crystal  system  functional  remark  result
amorphous gallium zinc oxide with an atomic Ga:Zn ratio of 1:1  O atom (bonded to 2 Ga and 1 Zn; 3.28 Å from the defect) at an O vacancy holding one H (charge -1; as H on metal; the missing O was bonded to 2 Ga and 2 Zn; nearest metals Ga at 1.7 Å, Zn at 2.1 Å, Ga at 2.3 Å, Zn at 2.4 Å and Zn at 2.8 Å)  LAK on r2SCAN geometries  such values missed their lab check; a learned potential made the glass; it may ionize in a larger cell; metals trap two of the electrons  ¹⁷O quadrupole coupling constant (C_Q) 4.30 MHz
amorphous mixed oxide of indium, gallium and zinc in the atomic proportions 2:3:1  O atom (bonded to 2 In and 1 Ga; 2.31 Å from the defect) at an O vacancy holding one H (charge -1; as H on metal; the missing O was bonded to 1 In, 2 Ga and 1 Zn; nearest metals Ga at 1.6 Å, Ga at 1.8 Å, Zn at 2.5 Å, In at 2.8 Å and Ga at 3.3 Å)  LAK on r2SCAN geometries  such values missed their lab check; a learned potential made the glass; metals trap two of the electrons, and in HSE06 such forms are almost never as stable as charge +1  ¹⁷O quadrupole coupling constant (C_Q) 5.05 MHz
amorphous mixed oxide of indium, gallium and zinc in the atomic proportions 1:1:2  O atom (bonded to 2 In and 2 Zn; 3.10 Å from the defect) at an O vacancy holding two H (charge +2; as one H on metal and a hydroxyl; the missing O was bonded to 2 In and 2 Zn; nearest metals Zn at 1.9 Å, In at 2.2 Å, In at 2.5 Å, Zn at 2.6 Å and Ga at 3.3 Å)  HSE06 on r2SCAN geometries  such values missed their lab check; a learned potential made the glass  ¹⁷O quadrupole coupling constant (C_Q) 2.35 MHz
amorphous indium gallium oxide with an atomic In:Ga ratio of 3:1  O atom (bonded to 4 In; 2.99 Å from the defect) at an O vacancy (charge +2; the missing O was bonded to 4 In; nearest metals In at 2.2 Å, In at 2.4 Å, In at 2.7 Å, In at 2.7 Å and In at 3.3 Å)  r2SCAN  such values missed their lab check; a learned potential made the glass; includes a lasting rearrangement of the glass  ¹⁷O quadrupole coupling constant (C_Q) -3.76 MHz; asymmetry ηQ of the quadrupole coupling tensor 0.70
amorphous In-Ga oxide (In:Ga = 1:5)  O atom (bonded to 2 In and 2 Ga; 3.71 Å from the defect) at interstitial H (charge -1; as H on metal; nearest metals Ga at 1.5 Å, In at 2.2 Å, Ga at 2.7 Å, Ga at 3.1 Å and Ga at 3.2 Å)  LAK on r2SCAN geometries  such values missed their lab check; a learned potential made the glass; usually not the lowest form at this charge  ¹⁷O quadrupole coupling constant (C_Q) -1.74 MHz
amorphous In-Zn oxide (In:Zn = 1:5)  O atom (bonded to 2 In and 2 Zn; 3.12 Å from the defect) at two interstitial H from a split H2 (charge 0; as one H on metal and a hydroxyl; the metals nearest to either H are Zn at 1.7 Å, Zn at 1.7 Å, Zn at 2.3 Å, Zn at 2.4 Å and Zn at 2.6 Å)  HSE06 on r2SCAN geometries  such values missed their lab check; a learned potential made the glass  ¹⁷O quadrupole coupling constant (C_Q) 2.63 MHz
amorphous mixed oxide of indium, gallium and zinc in the atomic proportions 3:2:1  O atom (bonded to 1 In and 3 Ga; 2.81 Å from the defect) at an O vacancy holding one H (charge -1; as H on metal; the missing O was bonded to 2 In and 2 Ga; nearest metals Ga at 1.6 Å, Ga at 1.7 Å, In at 2.5 Å, In at 2.9 Å and In at 3.5 Å)  r2SCAN  such values missed their lab check; a learned potential made the glass; metals trap two of the electrons, and in HSE06 such forms are almost never as stable as charge +1; includes a lasting rearrangement of the glass  ¹⁷O quadrupole coupling constant (C_Q) 2.35 MHz; asymmetry ηQ of the quadrupole coupling tensor 0.65
amorphous In-Ga oxide (In:Ga = 1:1)  O atom (bonded to 3 In; 3.92 Å from the defect) at interstitial H (charge -1; as a hydroxyl; nearest metals Ga at 2.5 Å, In at 2.5 Å, In at 2.7 Å, In at 2.7 Å and In at 2.8 Å)  r2SCAN  such values missed their lab check; a learned potential made the glass; it may ionize in a larger cell; metals trap two of the electrons, and in HSE06 such forms are almost never as stable as charge +1; includes a lasting rearrangement of the glass  ¹⁷O quadrupole coupling constant (C_Q) 6.89 MHz; asymmetry ηQ of the quadrupole coupling tensor 0.08
amorphous mixed oxide of indium, gallium and zinc in the atomic proportions 3:1:1  O atom (bonded to 3 In and 1 Ga; 3.59 Å from the defect) at an O vacancy holding two H (charge +2; as one H on metal and a hydroxyl; the missing O was bonded to 4 In; nearest metals In at 2.1 Å, In at 2.5 Å, In at 2.6 Å, In at 3.1 Å and In at 3.7 Å)  LAK on r2SCAN geometries  such values missed their lab check; a learned potential made the glass  ¹⁷O quadrupole coupling constant (C_Q) 2.24 MHz
amorphous gallium zinc oxide with an atomic Ga:Zn ratio of 2:1  O atom (bonded to 2 Ga and 1 Zn; to 2 Ga and 2 Zn without the defect; 2.47 Å from the defect) at interstitial H (charge -1; as a hydroxyl; nearest metals Ga at 2.4 Å, Zn at 2.5 Å, Zn at 2.6 Å, Zn at 2.6 Å and Ga at 2.7 Å)  r2SCAN  such values missed their lab check; a learned potential made the glass; metals trap two of the electrons; includes a lasting rearrangement of the glass  ¹⁷O quadrupole coupling constant (C_Q) 4.20 MHz; asymmetry ηQ of the quadrupole coupling tensor 0.21
amorphous mixed oxide of indium, gallium and zinc in the atomic proportions 5:1:6  O atom (bonded to 1 In and 3 Zn; 3.35 Å from the defect) at an O vacancy with one H 2.1 Å away (charge -1; as H on metal; the missing O was bonded to 2 In and 2 Zn; the metals nearest to the vacant site are In at 1.4 Å, Zn at 2.2 Å, Zn at 2.6 Å, Zn at 2.7 Å and In at 2.7 Å)  r2SCAN  such values missed their lab check; a learned potential made the glass; the structure isn't a minimum in HSE06; it may ionize in a larger cell; metals trap two of the electrons, and in HSE06 such forms are almost never as stable as charge +1  ¹⁷O quadrupole coupling constant (C_Q) 1.45 MHz; asymmetry ηQ of the quadrupole coupling tensor 0.79
InGaZnO4 in a low-density amorphous state at 5.53 g/cm³  O atom (bonded to 1 In and 2 Ga; 3.46 Å from the defect) at an O vacancy with one H 2.5 Å away (charge -1; as H on metal; the missing O was bonded to 4 In; the metals nearest to the vacant site are In at 1.9 Å, In at 2.0 Å, In at 2.5 Å, In at 2.7 Å and Ga at 3.6 Å)  r2SCAN  such values missed their lab check; a learned potential made the glass; metals trap two of the electrons, and in HSE06 such forms are almost never as stable as charge +1; includes a lasting rearrangement of the glass  ¹⁷O quadrupole coupling constant (C_Q) 5.84 MHz; asymmetry ηQ of the quadrupole coupling tensor 0.21
amorphous indium zinc oxide with an atomic In:Zn ratio of 1:3  O atom (bonded to 1 In and 3 Zn; 2.67 Å from the defect) at an O vacancy holding one H (charge -1; as H on metal; the missing O was bonded to 1 In and 3 Zn; nearest metals Zn at 1.9 Å, Zn at 2.0 Å, Zn at 2.1 Å, In at 2.2 Å and Zn at 3.1 Å)  LAK on r2SCAN geometries  such values missed their lab check; a learned potential made the glass; it may ionize in a larger cell; metals trap two of the electrons, and in HSE06 such forms are almost never as stable as charge +1  ¹⁷O quadrupole coupling constant (C_Q) 2.91 MHz
amorphous gallium zinc oxide with an atomic Ga:Zn ratio of 5:1  O atom (bonded to 2 Ga and 1 Zn at 1.83 to 2.11 Å), melt-quench model no. 3, without defects  r2SCAN with semicore states  such values missed their lab check; a learned potential made the glass  ¹⁷O quadrupole coupling constant (C_Q) 4.70 MHz
amorphous In-Ga-Zn oxide (In:Ga:Zn = 1:2:1)  O atom (bonded to 1 In, 2 Ga and 1 Zn; 3.20 Å from the defect) at interstitial H (charge +1; as a hydroxyl; nearest metals Zn at 2.2 Å, Zn at 2.6 Å, Ga at 2.7 Å, Ga at 2.8 Å and In at 2.9 Å)  r2SCAN  such values missed their lab check; a learned potential made the glass  ¹⁷O quadrupole coupling constant (C_Q) -1.98 MHz; asymmetry ηQ of the quadrupole coupling tensor 0.52
amorphous gallium zinc oxide with an atomic Ga:Zn ratio of 1:2  O atom (bonded to 2 Ga and 2 Zn; 3.40 Å from the defect) at an O vacancy holding two H (charge +2; as one H on metal and a hydroxyl; the missing O was bonded to 2 Ga and 1 Zn; nearest metals Ga at 1.9 Å, Ga at 1.9 Å, Ga at 2.9 Å, Zn at 3.0 Å and Zn at 3.3 Å)  HSE06 on r2SCAN geometries  such values missed their lab check; a learned potential made the glass  ¹⁷O quadrupole coupling constant (C_Q) -2.35 MHz